With r2SCAN+rVV10, we obtain for CdCaK2As2 [P-4m2] an electrons per atom (filled shells, As 4p) of 4.8 and a band centre from the valence band top (filled shells, As 4p) of -0.92 eV.
With r²SCAN, we obtain for ZrB [Pnma] an electrons per atom (filled shells, Zr 4d) of 2.9, a band centre from the Fermi level (filled shells, Zr 4d) of -1.87 eV, an electrons per atom (filled shells, B 2p) of 2.5 and a band centre from the Fermi level (filled shells, B 2p) of -2.92 eV.
With r²SCAN, we obtain for In2ZnBa2 [C2/m] an electrons per atom (filled shells, In 5p) of 3.0 and a band centre from the Fermi level (filled shells, In 5p) of -1.42 eV.
Calculations on AuLa3SiS7 [P63] with r²SCAN yield an electrons per atom (filled shells, La 5d) of 1.7, an electrons per atom (filled shells, La 4f) of 0.2, a band centre from the valence band top (filled shells, La 4f) of -1.52 eV, an electrons per atom (filled shells, Au 5d) of 9.5, a band centre from the valence band top (filled shells, Au 5d) of -3.51 eV and an electrons per atom (filled shells, Si 3p) of 2.2.
Calculations on Y12Co5Te [Immm] with r²SCAN yield an electrons per atom (filled shells, Y 4d) of 2.1, a band centre from the Fermi level (filled shells, Y 4d) of -1.53 eV, an electrons per atom (filled shells, Co 3d) of 7.9, a band centre from the Fermi level (filled shells, Co 3d) of -1.91 eV, an electrons per atom (filled shells, Te 5s) of 1.7 and a band centre from the Fermi level (filled shells, Te 5s) of -12.55 eV.
Calculations on Tl4Zr6CCl18 [C2/m] with r2SCAN+rVV10 yield an electrons per atom (filled shells, Cl 3p) of 5.4 and a band centre from the valence band top (filled shells, Cl 3p) of -4.02 eV.
Calculations on LaY2AlC [P4/mmm] with r²SCAN yield an electrons per atom (filled shells, La 5d) of 2.1, a band centre from the Fermi level (filled shells, La 5d) of -1.68 eV, an electrons per atom (filled shells, La 4f) of 0.2, a band centre from the Fermi level (filled shells, La 4f) of -1.25 eV, an electrons per atom (filled shells, Y 4d) of 1.8 and an electrons per atom (filled shells, Al 3p) of 2.6.
With r²SCAN, we obtain for Cs2NaAu3C6N6 [P63/mmc] an electrons per atom (filled shells, Cs 5p) of 6.0, a band centre from the valence band top (filled shells, Cs 5p) of -6.92 eV, an electrons per atom (filled shells, Au 5d) of 9.5, a band centre from the valence band top (filled shells, Au 5d) of -2.55 eV, an electrons per atom (filled shells, C 2p) of 2.6 and a band centre from the valence band top (filled shells, C 2p) of -3.57 eV.
With r2SCAN+rVV10, we obtain for CrMo2Te2Se4 [Pc] an electrons per atom (filled shells, Cr 3d) of 5.1, a band centre from the Fermi level (filled shells, Cr 3d) of -2.08 eV, an electrons per atom (filled shells, Mo 4d) of 5.2, a band centre from the Fermi level (filled shells, Mo 4d) of -3.33 eV, an electrons per atom (filled shells, Te 5s) of 1.8 and a band centre from the Fermi level (filled shells, Te 5s) of -11.46 eV.
With r²SCAN, we obtain for Li2LaAlH8 [P-1] an electrons per atom (filled shells, H 1s) of 1.2 and a band centre from the valence band top (filled shells, H 1s) of -2.79 eV.
With r²SCAN, we obtain for In5Ni2Zr2Hf2 [P2/m] an electrons per atom (filled shells, In 5s) of 1.1, a band centre from the Fermi level (filled shells, In 5s) of -6.08 eV, an electrons per atom (filled shells, In 5p) of 2.2 and a band centre from the Fermi level (filled shells, In 5p) of -3.05 eV.
Calculations on Cs2NbSeBr5 [I4mm] with r2SCAN+rVV10 yield an electrons per atom (filled shells, Cs 5p) of 6.0, a band centre from the valence band top (filled shells, Cs 5p) of -6.93 eV, an electrons per atom (filled shells, Nb 4d) of 3.7, an electrons per atom (filled shells, Se 4p) of 4.4, a band centre from the valence band top (filled shells, Se 4p) of -1.21 eV and an electrons per atom (filled shells, Br 4p) of 5.4.
With r²SCAN, we obtain for InIrRuY2 [Imm2] an electrons per atom (filled shells, In 5s) of 1.2, a band centre from the Fermi level (filled shells, In 5s) of -6.31 eV, an electrons per atom (filled shells, In 5p) of 2.2 and a band centre from the Fermi level (filled shells, In 5p) of -2.75 eV.
With r²SCAN, we obtain for In3Ti9C2 [P-3m1] an electrons per atom (filled shells, Ti 3d) of 2.9, a band centre from the Fermi level (filled shells, Ti 3d) of -1.77 eV, an electrons per atom (filled shells, In 5s) of 1.2, a band centre from the Fermi level (filled shells, In 5s) of -6.50 eV, an electrons per atom (filled shells, In 5p) of 2.7 and a band centre from the Fermi level (filled shells, In 5p) of -2.47 eV.
With r²SCAN, we obtain for TlAc2PuO8 [P2/m] an electrons per atom (filled shells, Ac 5f) of 0.4, a band centre from the valence band top (filled shells, Ac 5f) of -2.05 eV, an electrons per atom (filled shells, Pu 6d) of 1.5, a band centre from the valence band top (filled shells, Pu 6d) of -3.37 eV, an electrons per atom (filled shells, Pu 5f) of 4.7 and a band centre from the valence band top (filled shells, Pu 5f) of -1.79 eV.
With r²SCAN, we obtain for SnZnPdRh [F-43m] an electrons per atom (filled shells, Sn 5s) of 1.3, a band centre from the Fermi level (filled shells, Sn 5s) of -8.86 eV, an electrons per atom (filled shells, Sn 5p) of 2.9 and a band centre from the Fermi level (filled shells, Sn 5p) of -4.37 eV.